Calculated properties

With r2SCAN, we obtain for Th2Tl2Au2SeS5 in Amm2 (remark: doubtful: it includes the strain energy of another functional's geometry) a ΔHf of -1.25 eV atom⁻¹. Calculations on Zr2Ta4Mo2Si3Ge in C2 with r2SCAN yield a ΔHf of -0.50 eV atom⁻¹. With OFR2, we obtain for Ir2RuSi2Ta in I4mm, No. 107 a ΔHf of -0.59 eV atom⁻¹. With SCAN+rVV10, we obtain for Na2Pb2S3 in C2/m, No. 12 (remark: doubtful: it includes the strain energy of another functional's geometry) a ΔHf of -0.88 eV atom⁻¹. Calculations on Rh5AgIn4 in P4/mmm with PBEsol yield a ΔHf of -0.30 eV atom⁻¹. With PBEsol, we obtain for CNbV in Pnma, No. 62 a ΔHf of -0.48 eV atom⁻¹. With HSE06, we obtain for NiPdZn10 in Imm2, No. 44 a ΔHf of -0.21 eV atom⁻¹. With r2SCAN, we obtain for PdSr2 in I4/mcm, No. 140 a ΔHf of -0.40 eV atom⁻¹. With MS-B86bl, we obtain for ordered Mg0.25Zn0.75O in Pmmm, No. 47 a ΔHf of -1.52 eV atom⁻¹. With r2SCAN, we obtain for Au3In2Sn in P21/m, No. 11 (remark: doubtful: it includes the strain energy of another functional's geometry) a ΔHf of -0.16 eV atom⁻¹. Calculations on ordered Mg0.5Zn0.5Te in Pm, No. 6 with HSE06 yield a ΔHf of -0.81 eV atom⁻¹. With r2SCAN, we obtain for AgCu3Pt6W2 in I4mm, No. 107 a ΔHf of -0.19 eV atom⁻¹. With PBEsol, we obtain for AuCu2Sn3 in P-3m1, No. 164 a ΔHf of -0.13 eV atom⁻¹. Calculations on WTi2VO8 in Cmmm with optPBE-vdW (remark: not the ground state; doubtful: it includes the strain energy of another functional's geometry) yield a ΔHf of -2.82 eV atom⁻¹. Calculations on a sheet of HfZr2S3Se3 in R3 (1 layer) with LDA (remark: doubtful: it includes the strain energy of another functional's geometry) yield a ΔHf of -1.53 eV atom⁻¹. Calculations on Al3Cu2RhScZr2 in Amm2, No. 38 with vdW-DF3-opt1 (remark: doubtful: it includes the strain energy of another functional's geometry) yield a ΔHf of -0.61 eV atom⁻¹.